| compound | system | method | remark | isotropic ¹⁷⁷Hf hyperfine coupling a [MHz] | axial ¹⁷⁷Hf hyperfine coupling b (A∥ = a + 2b) [MHz] |
|---|---|---|---|---|---|
| monoclinic HfO2 | Sn_Hf-C_O complex, charge -1, spin 1/2, on the O site with 4 Hf at a mean 2.20 Å, about C1 symmetry, nucleus: Hf with 6 O at 2.05 to 2.28 Å and 1 C at 2.31 Å, 2.31 Å from the atom with the most spin | r²SCAN on HSE06 geometries | this charge is never the stable one; the isotropic part lacks core polarization | 102 | 14.5 |